Computed values

| compound | case | method | thermochemical onset at 0 K [eV] |
|---|---|---|---|
| gas-phase DI channel e⁻ + CF3CH2I → 2e⁻ + CF3CHI⁺ + H | parent molecule: 1,1,1-trifluoro-2-iodoethane | r²SCAN-D4//ωB97X-D3(BJ) | 12.98 |